{"formula": "Ni2CrCl6", "sg": "C2/m", "xc": "r²SCAN+U+rVV10", "net magnetic moment μ [μB per atom]": 0.00}
{"formula": "Sc₂ZrTe₄", "sg": "P2₁/m, no. 11", "xc": "r²SCAN+rVV10", "B_0 [GPa]": 51}
{"formula": "Rh₅In₆", "sg": "Immm, no. 71", "xc": "r2SCAN meta-GGA", "ΔE_f [eV per atom]": -0.51}
{"formula": "CaNi2Rh3", "sg": "P6/mmm", "xc": "r2SCAN meta-GGA", "theoretical bandgap energy [eV]": 0.00}
{"formula": "Y₃IrPd₃", "sg": "R3̄, no. 148", "case": "(43̄1̄1)-oriented surface", "xc": "r2SCAN meta-GGA", "surface energy γ [J m-2]": 1.29}
{"formula": "LiGdGe₃₀Te₂₄Se₈", "sg": "Cm, no. 8", "xc": "r²SCAN+rVV10", "remark": "the magnetic order is undecided", "net magnetic moment μ [μB per atom]": 0.11}
{"formula": "Be2SeS", "sg": "P3m1", "xc": "HSE06 with spin-orbit coupling where it matters, at 300 K", "m*_DOS,h (HSE06) [mₑ]": 0.59}
{"formula": "K₃La₂V₃O₁₂", "sg": "C2/c, no. 15", "xc": "evGW0", "theoretical bandgap energy [eV]": 6.79}